Te-doped AlSb (F-43m, 6.25% of Sb sites substituted, 1.1×10²¹ cm⁻³), periodic array of neutral dopants, at the undoped r2SCAN+rVV10 lattice, no spin-orbit coupling by LAK on r²SCAN geometries (remark: not checked against measurements) -> impurity scattering potential for electrons (rms matrix element times cell volume) at q = 1.02 Å⁻¹ and 0.02 eV from the conduction band edge 49 eV Å³
P6_3mc GaN with a substitutional F_N concentration of 6.1×10²⁰ cm⁻³ (1.39% of N sites), periodic array of neutral dopants, at the undoped r2SCAN lattice, site symmetry m, no spin-orbit coupling by LAK on r²SCAN geometries (remark: not checked against measurements; another form is close in energy, and other methods may prefer it) -> impurity scattering potential for electrons (rms matrix element times cell volume) at q = 0.40 Å⁻¹ and 0.65 eV from the conduction band edge 180 eV Å³
Zn2SnO4 (P4122) doped to 1.5×10²¹ cm⁻³ with H on the O sublattice (3.12% of sites), periodic array of neutral dopants, site beside 3 Zn and 1 Sn, at the undoped r2SCAN lattice, site symmetry 1, no spin-orbit coupling by r²SCAN (remark: not checked against measurements) -> impurity scattering potential for electrons (rms matrix element times cell volume) at q = 0.81 Å⁻¹ and 1.69 eV from the conduction band edge 170 eV Å³
manganese-doped silicon (Fd-3m) with a substitutional dopant concentration of 7.7×10²⁰ cm⁻³ (1.56 at.%), periodic array of neutral dopants, at the undoped r2SCAN lattice, site symmetry -43m, no spin-orbit coupling by HSE06 on r²SCAN geometries (remark: not checked against measurements) -> impurity scattering potential for electrons (rms matrix element times cell volume) at q = 0.58 Å⁻¹ and 0.04 eV from the conduction band edge 12 eV Å³